Computed values

We ran r2SCAN+rVV10 on a single F adatom on monolayer 1T-HfSe2 (remark: may depend on the cell and k-mesh) and found that its dTS(ad–Hf), shortest, lowest-barrier hop is 2.01 angstrom, its height above the topmost atom of the clean surface at the saddle point of the lowest-barrier hop is 0.46 angstrom, its Bader charge at the saddle point for the most favorable hop is -0.76 e and its abs(ms) of the adatom from Hirshfeld partitioning, saddle point of the lowest-barrier hop is 0.00 μB.